Computed values

VPt3S3Se5 (Cm); r2SCAN; total magnetic moment per atom 0.10 μB per atom
K₄FeOsRu₂O₁₂ (R3m); PBEsol (remark: doubtful); total magnetic moment per atom 0.20 μB per atom
BaMn2Bi2 (I4/mmm); PBEsol (remark: not the ground state); total magnetic moment per atom 1.58 μB per atom
MnIr5 (Cmmm), (010) surface, 17.0 Å film; r2SCAN; total magnetic moment per atom 0.39 μB per atom
HfMn₄As₂(100) slab (P4₂/mnm), 6.9 Å film; PBEsol (remark: doubtful); total magnetic moment per atom 0.67 μB per atom
CoNi, (001) surface slab, about 8 Å thick ({10-11} on the underlying hexagonal axes), with Mn for the outermost Co; PBEsol; total magnetic moment per atom 1.55 μB per atom
TmPd2Si2 (I4/mmm); BEEF-vdW; total magnetic moment per atom 0.27 μB per atom
Hf2ZrCo3 (P4/mmm), (110) surface, 6.6 Å film; HSE12s; total magnetic moment per atom 0.44 μB per atom